formula  symmetry  case  lab value  theory  remark  computed band gap [eV]
LaSc2Si3  P4/mmm  -  -  HSE  -  0.00
TaPt2S3Se3  P3m1  -2.4% strain along the [1-100] axis, no transverse cell relaxation  -  rVV10  -  0.00
Au2SiS3  Cc  -  -  evGW0@r²SCAN  -  2.82
Ti2CrMn2Fe  C2/m  same cell size and shape as Zr2CrMn2Fe  -  r²SCAN+rVV10  doubtful  0.00
Hg3PI3  Pm  -  -  DSH  -  1.93
V9Ti2Re  Cmmm  -  -  GGA-PBEsol  -  0.00
ZrPt8  I4/mmm  -  -  HISS  -  0.00
Pb2CdSTe2  P-3m1  -  -  HSE  -  0.78
8H-ZnS  P63mc  -  band gap 3.83 eV (8H)  r²SCAN+D4  -  2.72
Hf5GaN4  I4/m  6 GPa  -  r²SCAN  -  0.00
ZnSnF6  R-3  -  -  r²SCAN  -  4.65
CaYSi2  Amm2  -  -  GGA-PBEsol  -  0.00